Calculated properties

| Compound | Space group | Case | Functional | Remark | Result | experiment |
|---|---|---|---|---|---|---|
| alpha-Al₂O₃ | #167 | Moᵢ, total spin moment of 1 μB in the -1 charge state and 0 μB in the -2 charge state | HISS | one charge is never the lowest (negative U); this method missed its lab check | (1-/2-) thermodynamic transition level above the valence band edge 7.52 eV; (1-/2-) thermodynamic transition level below the conduction band edge 1.92 eV | - |
| tetragonal rutile SnO₂ | - | Ca_Sn, total spin moment of 2 μB in the 0 charge state and 1 μB in the -1 charge state | DD-r2SCAN | - | (0/1-) thermodynamic transition level above the valence band edge 1.56 eV; (0/1-) thermodynamic transition level below the conduction band edge 2.43 eV | - |
| I adatom on a freestanding 2H-MoSe₂ monolayer | - | - | r2SCAN+rVV10 | such values missed their lab check | (1+/0) thermodynamic transition level above the valence band edge -0.12 eV; (1+/0) thermodynamic transition level below the conduction band edge 1.69 eV; vacuum-aligned ε(+1/0) -5.70 eV; (0/1-) thermodynamic transition level above the valence band edge 0.98 eV; (0/1-) thermodynamic transition level below the conduction band edge 0.59 eV; vacuum-aligned ε(0/-1) -4.60 eV | - |
| 4H-SiC | - | Sc_Si–Cᵢ center, k configuration on the Si sublattice, M(q = +1) = 0 μ_B, M(q = 0) = 1 μ_B | HISS | this method missed its lab check | (1+/0) thermodynamic transition level above the valence band edge 1.81 eV; (1+/0) thermodynamic transition level below the conduction band edge 1.87 eV | - |
| MgO | Fm-3m | Rh on Mg's site, net spin 1 μB at charge +2 and 0 μB at charge +1 | DD-r2SCAN | - | (2+/1+) thermodynamic transition level above the valence band edge 1.55 eV; (2+/1+) thermodynamic transition level below the conduction band edge 7.07 eV | - |
| orthorhombic ZrPbO₃ | - | Coᵢ | r2SCAN with HSE06 band edges | a lower state may be missing; less sure for a partly filled d or f shell; the host's gap is unsure | (3+/2+) thermodynamic transition level above the valence band edge 1.37 eV; (3+/2+) thermodynamic transition level below the conduction band edge 2.48 eV; (2+/1+) thermodynamic transition level above the valence band edge 2.21 eV; (2+/1+) thermodynamic transition level below the conduction band edge 1.64 eV | - |
| monoclinic HfO₂ | - | Si_Hf–Ti_Hf center, most stable geometry for each charge state | r²SCAN | the spin is unsure; not checked against measurements | (1-/2-) thermodynamic transition level above the valence band edge 4.03 eV; pressure coefficient of ε(-1/-2) − E_V 26 meV/GPa; ∂(E_CBM − ε(-1/-2))/∂P -20 meV/GPa | - |
| C | #227 | Hf_C, most stable geometry for each charge state | DD-r2SCAN | - | (1+/0) thermodynamic transition level above the valence band edge 0.62 eV; pressure coefficient of ε(+1/0) − E_V 1 meV/GPa; ∂(E_CBM − ε(+1/0))/∂P 5 meV/GPa | - |
| MgZn7Se8 | F-43m | Er on Zn's site, an ordered alloy, on the 4b site with 4 Se neighbours at a mean 2.47 Å | DD-RSH-CAM + a hydrogenic model with r2SCAN's band mass | this method missed its lab check; 4f levels left out | (1+/0) thermodynamic transition level above the valence band edge 3.18 eV; (1+/0) thermodynamic transition level below the conduction band edge 0.02 eV | - |
| Si₂N₂O | #36 | Ni_Si, total spin moment of 4 μB in the 0 charge state and 3 μB in the -1 charge state | HSE06 | the spin is unsure | (0/1-) thermodynamic transition level above the valence band edge 1.09 eV; (0/1-) thermodynamic transition level below the conduction band edge 5.51 eV | - |
| diamond cubic Si | #227 | Pd_Si | G0W0@r2SCAN + r2SCAN relaxation energies | less sure for a partly filled d or f shell; not converged with the cell's size; not checked against measurements | (1+/0) thermodynamic transition level above the valence band edge 0.55 eV | Si (Fd-3m): defect level above the valence band 0.32 eV (for Pd, donor, defect configuration uncertain, Hall effect or DLTS) |
| borosilicate glass (4 B : 15 Si) with a single Ag interstitial | - | averaged over the lowest-energy site in each cell | r²SCAN | not checked against measurements; the glass is a bond-switching model | (1+/0) thermodynamic transition level above the valence band edge 3.94 eV; (0/1-) thermodynamic transition level above the valence band edge 4.97 eV | - |